Calculated properties

Task: estimate the LAK on r2SCAN geometries result for an O atom (bonded to 2 Ga and 1 Zn at 1.85 to 2.11 Å) in gallium zinc oxide (amorphous, 1 Ga per 1 Zn) (no defects, quench #6) (remark: such values missed their lab check; a learned potential made the glass).
Answer: NQCC C_Q for ¹⁷O 4.80 MHz

Q: What does HSE06 on r2SCAN geometries give for an O atom (bonded to 3 In; 3.99 Å from the defect) at an O vacancy (charge +2; the missing O was bonded to 2 In and 1 Zn; nearest metals Zn at 2.2 Å, In at 2.3 Å, In at 2.9 Å, Ga at 3.0 Å and In at 3.6 Å) in a-InGaZnO (In:Ga:Zn = 10:1:1) (remark: such values missed their lab check; a learned potential made the glass)?
A: The NQCC C_Q for ¹⁷O is 4.44 MHz.

Task: estimate the HSE06 on r2SCAN geometries result for an O atom (bonded to 2 In, 1 Ga and 1 Zn; 3.40 Å from the defect) at an O vacancy (charge 0; the missing O was bonded to 2 In and 2 Zn; nearest metals Zn at 1.4 Å, Zn at 1.5 Å, In at 2.4 Å, In at 2.6 Å and Zn at 3.6 Å) in a-InGaZnO (In:Ga:Zn = 3:1:1) (remark: such values missed their lab check; a learned potential made the glass).
Answer: NQCC C_Q for ¹⁷O 3.26 MHz

Task: estimate the HSE06 on r2SCAN geometries result for an O atom (bonded to 3 In and 1 Zn; 3.81 Å from the defect) at an O vacancy holding one H (charge -1; as H on metal; the missing O was bonded to 3 In; nearest metals In at 1.9 Å, In at 2.0 Å, In at 2.7 Å, Zn at 3.0 Å and Zn at 3.1 Å) in indium zinc oxide (amorphous, 2 In per 1 Zn) (remark: such values missed their lab check; a learned potential made the glass; it may ionize in a larger cell; metals trap two of the electrons, and in HSE06 such forms are almost never as stable as charge +1).
Answer: NQCC C_Q for ¹⁷O 3.72 MHz

Task: estimate the LAK on r2SCAN geometries result for an O atom (bonded to 2 In and 2 Zn; 2.65 Å from the defect) at an O vacancy (charge +2; the missing O was bonded to 1 In and 3 Zn; nearest metals Zn at 1.7 Å, Zn at 1.9 Å, Zn at 2.5 Å, In at 2.7 Å and Zn at 3.3 Å) in indium zinc oxide (amorphous, 1 In per 5 Zn) (remark: such values missed their lab check; a learned potential made the glass; includes a lasting rearrangement of the glass).
Answer: NQCC C_Q for ¹⁷O 1.69 MHz

Task: estimate the HSE06 on r2SCAN geometries result for an O atom (bonded to 1 In, 1 Ga and 1 Zn; 3.84 Å from the defect) at an O vacancy holding two H (charge +2; as one H on metal and a hydroxyl; the missing O was bonded to 2 In and 2 Zn; nearest metals In at 2.1 Å, In at 2.2 Å, Zn at 2.6 Å, Zn at 3.1 Å and Zn at 3.2 Å) in a-InGaZnO (In:Ga:Zn = 2:1:3) (remark: such values missed their lab check; a learned potential made the glass).
Answer: NQCC C_Q for ¹⁷O 5.24 MHz

Q: What does r2SCAN give for an O atom (bonded to 4 Zn; 2.65 Å from the defect) at interstitial H (charge -1; as H on metal; nearest metals Zn at 1.7 Å, Zn at 1.7 Å, Zn at 2.2 Å, Zn at 2.8 Å and Zn at 3.4 Å) in gallium zinc oxide (amorphous, 1 Ga per 5 Zn) (remark: such values missed their lab check; a learned potential made the glass; usually not the lowest form at this charge)?
A: The NQCC C_Q for ¹⁷O is -2.01 MHz and the electric-field-gradient (EFG) asymmetry η is 0.77.

Q: What does HSE06 on r2SCAN geometries give for an O atom (bonded to 1 In and 2 Ga; 3.12 Å from the defect) at interstitial H (charge +1; as a hydroxyl; nearest metals Ga at 2.4 Å, Ga at 2.7 Å, Ga at 2.7 Å, Ga at 3.4 Å and In at 3.5 Å) in amorphous In-Ga-Zn oxide (In:Ga:Zn = 2:3:1) (remark: such values missed their lab check; a learned potential made the glass; the sign means little, as η is near 1)?
A: The NQCC C_Q for ¹⁷O is 3.70 MHz.